[r2SCAN] amorphous In-Ga oxide (In:Ga = 1:1), In atom (bonded to 4 O; to 6 O without the defect; 3.62 Å from the defect) at interstitial H (charge -1; as a hydroxyl; nearest metals Ga at 2.4 Å, In at 2.6 Å, In at 2.7 Å, Ga at 2.8 Å and Ga at 2.9 Å) (remark: not checked against measurements; a learned potential made the glass; the structure isn't a minimum in HSE06; metals trap two of the electrons, and in HSE06 such forms are almost never as stable as charge +1; includes a lasting rearrangement of the glass; without the cell's charged background, about 0.2 eV higher per unit of positive charge; with the core hole its sign may differ): In 1s binding energy shift without final-state effects, relative to the In average in the defect-free film = 0.12 eV, initial-state In 1s core-level binding energy shift relative to the same atom in the defect-free structure = 0.53 eV